Calculated properties

monoclinic Ga2O3, complex of Ga-site Fe and O-site Cl (FeGa–ClO), charge state +1, S = 5/2, at the O site coordinated by 3 Ga (mean bond length 1.91 Å) and the Ga site coordinated by 6 O (mean bond length 2.00 Å), approximately C1 symmetry by PBEsol on HSE06 geometries → total net spin on chlorine atoms 0.08 electrons, total net spin on iron atoms 4.01 electrons, total net spin on gallium atoms 0.06 electrons, total net spin on oxygen atoms 0.85 electrons
amorphous phase of In-Ga-Zn-O with 1:3:6 cation stoichiometry, O atom (bonded to 1 In, 1 Ga and 1 Zn; 2.95 Å from the defect) at an O vacancy with one H 3.6 Å away (charge -1; as H on metal; the missing O was bonded to 4 Zn; the metals nearest to the vacant site are Zn at 1.6 Å, In at 1.6 Å, Zn at 1.9 Å, Zn at 3.3 Å and Zn at 3.5 Å) by LAK on r2SCAN geometries (remark: such values missed their lab check; a learned potential made the glass; metals trap two of the electrons, and in HSE06 such forms are almost never as stable as charge +1) → ¹⁷O quadrupole coupling C_Q (eQV_zz/h) 4.80 MHz
second transition state in the aqueous cleavage of the Si-Si bond of SiH(OH)-SiH2 in the ring SiH(OH)(SiH2)5 (a cluster model of amorphous silicon) by OH⁻, 3 further explicit waters, etchant at 1 mol/L, associative path; at this point: Si-Si breaks by ωB97M-V/SMD//B3LYP-D4 → Si(central)–Si(leaving) Wiberg index 0.32, intrinsic atomic orbital (IAO) charge on the Si center 1.12 e, IAO partial charge of the leaving silicon atom -0.24 e
Q³ α-cristobalite SiO2(101) surface (4.9 SiOH nm⁻²), band of the C-C stretch of CH3 bonded to C (the lower in wavenumber of 2 such; one mode per cell) at the reacting site after the step O-H* + Ru(EtCp)(dmpd) → O-Ru(dmpd)* + EtCpH (dmpd = 2,4-dimethylpentadienyl), lateral cell size 1.6 nm² by DFT-PBEsol (remark: not checked against measurements; the product may have lower forms; rough, from few k-points) → sum of the two in-plane components of the infrared intensity per cell 5.9 km/mol
N-terminated (10-11) surface of epsilon-phase TaN containing one Zr-on-Ta point defect at a depth of 3.3 Å by rev-vdW-DF2 → perpendicular height of zirconium measured from the outermost atoms of the clean surface -3.30 Å, Δr(Zr) relative to the lattice site 0.01 Å, d_min(Zr–N) 2.11 Å, d_min(Zr–Ta) 2.90 Å, net Bader charge of Zr 1.54 e, maximum atomic displacement d_max in the host 0.08 Å
amorphous phase of In-Ga-Zn-O with 2:3:1 cation stoichiometry, O atom (bonded to 1 In and 2 Ga at 1.86 to 2.11 Å), defect-free, melt-quenched sample 7 by HSE06 on r2SCAN geometries (remark: such values missed their lab check; a learned potential made the glass) → ¹⁷O quadrupole coupling C_Q (eQV_zz/h) 4.23 MHz
gas-phase formation of Ru(HCOO)Cl(CO)3 and HCl from RuCl2(CO)3 and HCOOH by protonolysis by PBE0-D3(BJ)//ωB97X-D3(BJ) (remark: the same calculation in ωB97M-V missed its lab check on activation energies; the saddle lies below the separated products) → 298 K activation enthalpy for the singlet channel measured from the separated-reactant asymptote -31.4 kJ/mol
gaseous WCp(NO), name: (cyclopentadienyl)(nitrosyl)tungsten by CCSD(T)//ωB97X-D3(BJ) (remark: not checked against measurements; a ground state's spin is unsure) → IP_vert 6.82 eV, adiabatic ionization energy 6.59 eV, vertical electron affinity (VEA) 1.40 eV, AEA 1.52 eV
rutile SnO2, Sn-site Co (CoSn), charge 0, spin 1/2, about D2h symmetry, nucleus: Co with 6 O at 1.91 to 1.93 Å, part of the defect and with the most spin by DD-PBE0 on HSE06 geometries (remark: not checked against measurements) → quadrupolar coupling constant CQ of ⁵⁹Co -132 MHz
amorphous phase of In-Ga-Zn-O with 3:1:1 cation stoichiometry, In atom (bonded to 5 O; 3.95 Å from the defect) at interstitial H (charge -1; as a hydroxyl; nearest metals Zn at 2.6 Å, In at 2.9 Å, In at 2.9 Å, Ga at 3.0 Å and In at 3.1 Å) by LAK on r2SCAN geometries (remark: such values missed their lab check, which had only other elements; a learned potential made the glass; it may ionize in a larger cell; metals trap two of the electrons, and in HSE06 such forms are almost never as stable as charge +1) → ¹¹⁵In quadrupolar coupling constant C_Q 72 MHz
a-Ga-Zn-O (cation ratio Ga:Zn = 2:1), O atom (bonded to 1 Ga and 2 Zn; 2.80 Å from the defect) at an O vacancy (charge 0; the missing O was bonded to 2 Ga and 1 Zn; nearest metals Zn at 1.5 Å, Ga at 1.6 Å, Ga at 1.8 Å, Ga at 3.1 Å and Ga at 3.3 Å) by LAK on r2SCAN geometries (remark: such values missed their lab check; a learned potential made the glass) → ¹⁷O quadrupole coupling C_Q (eQV_zz/h) 4.77 MHz
AlN(10-10), with one NH2 on each top Al and one H on each top N, after adsorbing 6.5 HF per nm², removal of one surface atom as AlF3(g), 0.93 nm² cell by RPBE//r2SCAN+rVV10 (remark: not checked against measurements; an upper bound) → ΔE_rem (minimum over sites found, any ligands supplied by the surface) 2.66 eV
gaseous InCl2(hmds)⁺, doublet, cation of: (bis(trimethylsilyl)amido)dichloroindium by ωB97X-D3(BJ) → net Hirshfeld charge on the In atom 0.68 e, Hirshfeld net atomic charge on each chlorine -0.17 e, summed Hirshfeld atomic charges of the bis(trimethylsilyl)amido ligand 0.65 e, spin population (Hirshfeld) of the indium atom 0.02, Hirshfeld spin density on each chlorine atom 0.00, Hirshfeld spin population on the bis(trimethylsilyl)amido ligand 0.97
the second intermediate in the aqueous cleavage of the W-O bond of WO2(OH)-OWO2OH (a cluster model of WO3) by H2O2 (keeping its O-O bond), 3 further explicit waters, etchant at 1 mol/L, a path on which the metal first binds the new group; at this point: with the bond whole and a new group other than water on the metal by ωB97M-V/SMD//B3LYP-D4 → W-O WBO (bond to leaving group) 0.94
reaction Ir(C2H4)2(acac)* + H* → Ir(C2H4)2* + Hacac* on Ir(100), Hacac: acetylacetone (enol), acac: acetylacetonate by harmonic transition-state theory on optB88-vdW//rev-vdW-DF2 (remark: the same calculation in rev-vdW-DF2 missed its lab check on barriers; a bond is so stretched that an adsorbate may be little more than its pieces; the saddle is only one stage's, and another may be higher; DFT didn't follow the whole path; an earlier saddle may be higher) → lg(k_rev/s⁻¹) at 300 °C, site-normalised, unit coverages -3.2
hydroxylated α-Al2O3(0001) with 15.3 bridging OH per nm², reaction O-H* + GeMe4 → O-GeMe3* + CH4 (first ligand exchange), periodic cell with a 1.37 nm² cross section by r2SCAN+rVV10 (remark: so low a frequency is only rough) → lower bound for the imaginary frequency ν‡ at the saddle point 42 cm⁻¹
Si3H8/NbSi2(10-12) (Si termination, N(CH3)2 precoverage 3.9 nm⁻²), simulation cell of 1.53 nm² in the surface plane by rev-vdW-DF2 (remark: this method missed its lab check on clean surfaces; an adsorbed state may be short-lived; it may split as it lands) → binding energy to the surface (negative if bound) -0.43 eV
a-In-Ga-O (cation ratio In:Ga = 1:2), Ga atom (bonded to 4 O; 3.88 Å from the defect) at an O vacancy holding two H (charge 0; as two H on metals; the missing O was bonded to 1 In and 2 Ga; nearest metals Ga at 2.0 Å, Ga at 2.2 Å, In at 2.3 Å, Ga at 2.8 Å and Ga at 3.5 Å) by DFT-r2SCAN (remark: not checked against measurements; a learned potential made the glass; with the core hole its sign may differ) → initial-state gallium 1s core-electron binding energy minus its mean value in the film without defects -0.01 eV, change in the atom's initial-state Ga 1s binding energy on introducing the defect -0.18 eV
the gas-phase dissociative electron attachment e⁻ + Te(NHMe)(NEtMe) → Te(NEtMe)⁻ + NHMe by CCSD(T)//ωB97X-D3(BJ) (remark: not checked against measurements) → thermodynamic energy threshold E_thr at 0 K 0.35 eV
Si(100)-(2×1) surface with every surface dimer terminated by one Br per atom, etch step (*Si)2(*SiBr)SiBr + Cl(g) → (*Si)2SiBrCl + *SiBr• (Cl• breaking the Si-Si dimer bond), lateral cell area of 1.18 nm² by rev-vdW-DF2//r2SCAN+rVV10 (remark: not checked against measurements; without the halogen atom's spin-orbit coupling) → pre-reaction adsorption energy, negative for a bound state -0.60 eV, reaction energy referenced to the separated reactants -1.13 eV, product energy relative to the isolated reactants, at the most favourable site found -1.28 eV
diamond-cubic Ge (Fd-3m), C on Ge's site next to N on Ge's site, at the measured lattice, charge -2, spin 1/2, about C1 symmetry, nucleus: Ge with 4 Ge at 2.45 to 2.53 Å, 2.53 Å from the atom with the most spin by r2SCAN on HSE06 geometries (remark: probably depends on the cell's size) → integrated spin magnetization in the atom's Voronoi volume 0.063 electrons
KTaO3 (perovskite, 8 f.u. cell, 1 Na in place of K), stress-free, space group Pm-3m, pseudocubic axes a ≤ b ≤ c by DFT-PBEsol (remark: the same calculation in PBEsol on the r2SCAN+rVV10 structure missed its lab check) → clamped-ion permittivity ε∞,a 5.43, optical dielectric constant along the b axis 5.43, c-axis electronic dielectric constant 5.43
amorphous In-Ga oxide (In:Ga = 2:1), H atom (neighbours Ga at 1.93 Å (which has 4 O), In at 2.00 Å (5 O), In at 2.23 Å (3 O); nearest O at 2.45 and 2.52 Å) at an O vacancy with one H 2.6 Å away (charge -1; as H on metal; the missing O was bonded to 3 In and 1 Ga; the metals nearest to the vacant site are In at 1.7 Å, Ga at 2.2 Å, In at 2.2 Å, Ga at 2.5 Å and Ga at 3.5 Å) by LAK on r2SCAN geometries (remark: such values missed their lab check, which had only other elements; a learned potential made the glass; metals trap two of the electrons, and in HSE06 such forms are almost never as stable as charge +1) → NQCC C_Q for ²H 0.032 MHz, asymmetry parameter of the nuclear quadrupole interaction 0.81
vacant O site near the interface of SiO2 on both polar faces of GaN, 6.1 Å into the amorphous SiO2 from interface 1, the Ga face, (0001), of GaN against SiO2, total charge 0, reaction: Si-Si + a free H atom → Si• + H-Si, or a bridge of H by HISS + transition-state theory with a kT/h prefactor (remark: one path at one site in one model; not checked against measurements) → base-10 logarithm of the reverse rate constant (s⁻¹) including zero-point energy at 125 °C -13.0, base-10 logarithm of the reverse rate constant (s⁻¹) including zero-point energy at 400 °C -2.2
GaN, complex of the F interstitial and Ga-site Li (F_i–Li_Ga), overall spin moment 0 μB when the defect charge is -1, 1 μB when it is -2 by HISS (remark: a lower electronic state was found; one vibration describes it poorly; such values missed their lab check) → Huang–Rhys factor S for relaxation in charge state -1 from the geometry of charge state -2 90, accepting-mode phonon energy ħΩ for charge state -1, along the -1/-2 configuration coordinate 29 meV, accepting-mode phonon energy ħΩ for charge state -2, along the -1/-2 configuration coordinate 38 meV
the reaction SiH4* → SiH3* + H* on Ni/Si-terminated NiSi(111) precovered with 2.6 PF3 per nm², 1.16 nm² cell by rev-vdW-DF2 (remark: this method missed its lab check on clean surfaces' barriers) → intrinsic activation energy of the surface step, from the adsorbed reactant 0.27 eV, transition-state energy relative to the separately adsorbed products 1.62 eV, saddle-point energy with respect to the gaseous reactant -0.03 eV
5-fold site of α-AlF3(01-12), ligand transfer F* + GaCl3 → Cl* + GaFCl2, which hands Cl to a top Al atom (originally bonded to 5 F), lateral cell area of 1.92 nm² by r2SCAN+rVV10 (remark: not checked against measurements) → ΔE of the deepest bound state found vs. the separated reactants -2.12 eV
a-In-Ga-O (cation ratio In:Ga = 1:1), Ga atom (bonded to 5 O; 3.51 Å from the defect) at an O vacancy with one H 3.3 Å away (charge -1; as H on metal; the missing O was bonded to 1 In and 2 Ga; the metals nearest to the vacant site are In at 1.5 Å, Ga at 1.7 Å, Ga at 2.7 Å, Ga at 3.5 Å and In at 3.7 Å) by HSE06 on r2SCAN geometries (remark: such values missed their lab check; a learned potential made the glass; metals trap two of the electrons, and in HSE06 such forms are almost never as stable as charge +1; the sign means little, as η is near 1) → ⁷¹Ga C_Q -13.5 MHz
HfZrO4 (Pc), Au on Hf's site, net spin 0 μB at charge -1 and 1 μB at charge -2 by DD-r2SCAN (remark: the host also self-traps holes; such values missed their lab check) → vertical emission energy for radiative hole capture at charge state -2 1.96 eV, vertical hole photoionization energy of the defect in charge state -1 4.62 eV
aqueous-phase hydrolysis of the Si-O linkage by H3O⁺ in the Si(OH)3-OSiH3 cluster representing SiO2, extra explicit waters: 6, etchant: 1 M, mechanism: associative, path: alternative to the lowest found by ωB97M-V/C-PCM//B3LYP-D4 (remark: this method missed its lab check; probably too high, as the hydronium must stay beside the bond) → Δ‡G at 25 °C (greatest increase from the reactants or any preceding local minimum) 79.9 kJ/mol
wet-etch step in which aqueous NH2O⁻ breaks the Ge-H bond of SiGe (modeled as the cluster Ge(SiH3)3-H), 3 additional explicit water molecules, 1 M etchant, associative mechanism by PBE0-D3(BJ)/SMD//B3LYP-D4 (remark: this method missed its lab check; ωB97M-V's barriers for Ge and SiGe are far above those from measured etch rates) → Δ‡G at 25 °C (greatest increase from the reactants or any preceding local minimum) 126.3 kJ/mol, log10 of the Eyring rate constant per bond (s⁻¹) at 25 °C and 1 M etchant -9.3
free-standing ZrO2 slab (parent phase: antipolar orthorhombic Pbca, orientation: (001), cation layers: 6), 10.1 × 5.3 × 5.1 Å indexing cell, bare, 1 Zr replaced by Ge per 53 Å² cell, dopants in the top cation layer by LDA on r2SCAN+rVV10 geometries (remark: the same calculation in r2SCAN+rVV10 missed its lab check) → segregation energy of Ge from the film's middle, negative if favorable -1.062 eV per Ge